Calculated properties

thermal Ru ALD (precursor: Ru(acac)2(CO)2, reactant: HCOOH, substrate: Ru(10-11)), doses: 10 Pa for 2 s then 100 Pa for 10 s, with 5 s purges, acac: acetylacetonate
functional: a mean-field microkinetic model on r2SCAN+rVV10//rev-vdW-DF2 (worse than guessing on published processes)
remark: this model missed its lab check; the precursor already loosens a ligand as it lands; the model has no sink for the precursor's carbon, so any that stays limits growth
lowest temperature of the ALD window (scanned from 50 to 400 °C): 375 °C